Calculated properties

| compound | space group | theory | result | measured |
|---|---|---|---|---|
| NpTa4O12 | I4/mmm | hybrid DFT (HSE06) | computed minimum direct band gap 3.58 eV | - |
| Sc4NS3 | Cmmm | DFT (r2SCAN) | mean Bader atomic volume of scandium 10.3 Å³; mean Bader atomic volume of nitrogen 16.4 Å³; mean Bader atomic volume of sulfur 23.8 Å³ | - |
| ordered IrSn0.75Si0.25 | Pm | DFT (r2SCAN) | elastic stiffness C46 -6.7 GPa | - |
| ZnGaON | Pmc21 | hybrid DFT (HSE06) | computed electronic band gap 2.7 eV | - |
| zinc blende gallium(III) phosphide | - | GW (G0W0 from r²SCAN) | computed minimum direct band gap 2.89 eV; quasiparticle renormalization factor Z at the VBM 0.78; QP weight at the CBM 0.80; computed Eg (with SOC) 2.39 eV; computed minimum vertical band gap in the presence of SOC 2.87 eV | smallest direct gap 2.74 eV, band gap 2.24 eV (p-type) |
| YCrC2 | P63/mmc | DFT (r2SCAN) | unscreened Drude plasma frequency ħω_p 3.06 eV; lowest bulk plasmon energy 10.27 eV; solar absorptance αs (opaque) 53 %; visible transmittance T_vis at a film thickness of 10 nm 33 %; absorptive part ε2 of the interband dielectric function averaged from 800 to 2500 nm 21 | - |
| Ba3Y2WO9 | P-3m1 | DFT (r2SCAN) | pressure coefficient of the band gap dE_g/dP -2.3 meV/GPa; computed hydrostatic deformation potential of the gap (dE_g/dlnV) 0.30 eV; computed dE_g^dir/d ln V 0.42 eV; bulk modulus −V(∂P/∂V) 132 GPa | - |
| Y2Rh5CuB2 | P4/mbm | DFT (r2SCAN) | atomic volume 14 A^3/atom | - |